Calculated properties

| Formula | Space group | Functional | Length of lattice vector a [angstrom] | Cell length b [angstrom] | c-axis lattice parameter [angstrom] |
|---|---|---|---|---|---|
| TlFeZrF$_{7}$ | Cmcm | PBE+U | 6.663 | 11.20 | 8.329 |